First-principles data

Q: What does HSE06 give for ZrAuAl (space group P6₃/mmc) ([112̄0] axis strained uniaxially by +1.5%)?
A: The lowest optical phonon at the zone centre (negative if imaginary) is -117.5 cm⁻¹.

Q: What does HSE03 give for Sc₂Zn₂Sn (space group Cmmm)?
A: The lowest optical phonon at the zone centre (negative if imaginary) is 79.00 cm⁻¹.

Q: What does HSE06 give for GdPd2In (space group Fm-3m) (+2% biaxial strain in the (001) plane, other dimensions held)?
A: The lowest optical phonon at the zone centre (negative if imaginary) is 47.19 cm⁻¹.

Q: What does PBEsol give for Ca₃InAsO₃ (space group P6₃/mmc)?
A: The lowest optical phonon at the zone centre (negative if imaginary) is -229.4 cm⁻¹.

Q: What does PBEsol give for Mn3Co4Ge (space group I4/mmm)?
A: The lowest optical phonon at the zone centre (negative if imaginary) is 172.4 cm⁻¹.

Task: estimate the optB86b-vdW result for HfAuAgZn (space group F4̄3m).
Answer: lowest optical phonon at the zone centre (negative if imaginary) 101.8 cm⁻¹

Task: estimate the MACE-MPA-0 (machine-learned potential) result for ScNbP₂ (space group R3m).
Answer: lowest optical phonon at the zone centre (negative if imaginary) 162.9 cm⁻¹

Q: What does PBEsol give for LaMnCo₂ (space group R3̄m)?
A: The lowest optical phonon at the zone centre (negative if imaginary) is 76.61 cm⁻¹.

Q: What does PBEsol give for Sc6WO12 (space group R-3) (+3.6% shear strain between [1-100] and [0001])?
A: The lowest optical phonon at the zone centre (negative if imaginary) is 126.3 cm⁻¹.

Q: What does HSE06 give for TaNiSi (space group F4̄3m) (under 10 GPa pressure)?
A: The lowest optical phonon at the zone centre (negative if imaginary) is 259.1 cm⁻¹.

Q: What does r2SCAN give for Sn₂SSe₃ (space group C2)?
A: The lowest optical phonon at the zone centre (negative if imaginary) is 43.31 cm⁻¹, the mean lattice thermal conductivity at 300 K is 1.545 W/(m K) and the mean lattice thermal conductivity at 300 K with a single isotope of each element is 1.569 W/(m K).

Task: estimate the PET-OMAD-S (machine-learned potential) result for In3Ga2As4P (space group R3m).
Answer: lowest optical phonon at the zone centre (negative if imaginary) 32.51 cm⁻¹, mean lattice thermal conductivity at 300 K 14.41 W/(m K), lattice thermal conductivity across the c axis at 300 K 15.16 W/(m K) and mean lattice thermal conductivity at 300 K with a single isotope of each element 14.49 W/(m K)

Task: estimate the PET-MAD-S 1.6 (machine-learned potential) result for CaAlF₆ (space group Fm3̄m).
Answer: lowest optical phonon at the zone centre (negative if imaginary) -45.59 cm⁻¹

Task: estimate the PBEsol result for TiNb6In (space group Pm-3).
Answer: lowest optical phonon at the zone centre (negative if imaginary) 98.19 cm⁻¹

Q: What does PET-MAD-S 1.6 (machine-learned potential) give for CdZn4Se5 (space group I-4m2)?
A: The lowest optical phonon at the zone centre (negative if imaginary) is 41.64 cm⁻¹.

Q: What does r2SCAN give for Mg₂InNbO₆ (space group R3)?
A: The lowest optical phonon at the zone centre (negative if imaginary) is 167.8 cm⁻¹.